low-density a-InGaZnO$_4$ model with ρ = 4.75 g·cm⁻³, O atom (bonded to 1 Ga and 1 Zn; to 1 In, 1 Ga and 1 Zn without the defect; 1.48 Å from the defect) at interstitial H (charge +1; as a hydroxyl; nearest metals Zn at 2.5 Å, In at 2.6 Å, Ga at 2.6 Å, Zn at 2.6 Å and Zn at 2.8 Å) by LAK on r2SCAN geometries (remark: such values missed their lab check; a learned potential made the glass; includes a lasting rearrangement of the glass) -> quadrupole coupling C_Q of ¹⁷O -4.15 MHz